DFT results

With r2SCAN+rVV10, we obtain for the (001) surface of MnSn3O8 in Cmmm a surface energy per unit area of 2.07 J/m^2.